Computed values

HSE run on Ga substituting for Al near the a-Al2O3/a-InGaZnO4 interface, a-Al2O3 side, 0.5 Å from interface 1, site with 4 O nearest neighbors (remark: one site in one model) finished: net spin moment (charge state 0) = 0.00 μB, length of the Ga atom's shortest bond, to O (charge state 0) = 1.773 Å, intrinsic atomic orbital (IAO) charge of the Ga atom (charge state 0) = 1.16 e
r²SCAN run on single Al impurity atom in glassy SiOₓ with x = 1.5, charge state q = +2, lowest-energy site per supercell, averaged over supercells (remark: the glass is a bond-switching model; charge or spin leaves the guest in some cells) finished: net spin moment = 1 μB
HSE run on aluminum substituting for zinc together with added hydrogen near the amorphous Al2O3/amorphous InGaZn4O7 interface, a-InGaZn4O7 side of interface 1, d = 6.7 Å (remark: one site in one model) finished: net spin moment (charge state +2) = 0.00 μB
HSE run on interstitial B inside the layer in free-standing monolayer 2H-MoTe2 (remark: such sites, shapes and spins missed their lab check) finished: net spin moment (charge -1) = 0.0 μB, distance from the B atom to its nearest neighbour, Mo (charge -1) = 2.25 Å, Bader charge of the B atom (charge -1) = -0.25 e
HSE run on Si dangling bond (backed by three Si) near the interface of HfO2/SiO2 on Si(001) (model 2), 0.8 Å into the silicon from its upper (001) interface with SiO2 (interface 1) (remark: one site in one model) finished: net spin moment (charge state +1) = 0.00 μB, length of the Si atom's shortest bond, to Si (charge state +1) = 2.271 Å, intrinsic atomic orbital (IAO) charge of the Si atom (charge state +1) = 0.25 e
HSE run on a C vacancy near the interface of SiO2 on 4H-SiC(11-20), 6.8 Å into the 4H-SiC from interface 2, at a site bonded to 4 Si (remark: one site in one model) finished: net spin moment (charge state +2) = 0.00 μB, shortest distance across the vacancy, Si-Si (charge state +2) = 3.25 Å
HSE run on V_O near the a-HfO2/a-In3GaZn2O8 interface, a-HfO2 side, 4.4 Å from interface 1, site with 3 Hf nearest neighbors (remark: one site in one model; the defect moves or rebonds away from this site) finished: net spin moment (charge state +2) = 0.00 μB, shortest distance across the vacancy, Hf-Hf (charge state +2) = 3.15 Å
HSE run on a Si dangling bond (backed by three O) with added H near the interface of SiO2 on Si(001), 3.1 Å into the amorphous SiO2 from interface 1 (remark: one site in one model) finished: net spin moment (charge state 0) = 0.00 μB
HSE run on N dangling bond (backed by three Ga) with added H near the interface of SiO2 on the polar faces of Al0.25Ga0.75N, 1.1 Å into the Al0.25Ga0.75N from its (000-1) nitrogen-face interface with SiO2 (interface 2) (remark: one site in one model) finished: net spin moment (charge state +1) = 1 μB, largest Hirshfeld spin of one atom, on O (charge state +1) = 0.73 μB
HSE run on N-doped puckered GeS monolayer, N on the S sublattice, free-standing (remark: such sites, shapes and spins missed their lab check) finished: net spin moment (charge -1) = 0.0 μB, distance from the N atom to its nearest neighbour, Ge (charge -1) = 1.89 Å, Bader charge of the N atom (charge -1) = -1.62 e
r²SCAN run on extra Mo atom in hydrogenated amorphous silicon carbide (SiC:H) with 42% H, charge state q = +2, lowest-energy site per supercell, averaged over supercells (remark: the glass is a bond-switching model) finished: net spin moment = 0.7 μB
HSE run on V_O near the a-HfO2/a-Al2O3 interface, interface 2, depth 1.0 Å into a-Al2O3, CN(Al) = 2, CN(Hf) = 1 (remark: one site in one model) finished: net spin moment (charge state +2) = 0.00 μB, shortest distance across the vacancy, Al-Al (charge state +2) = 2.99 Å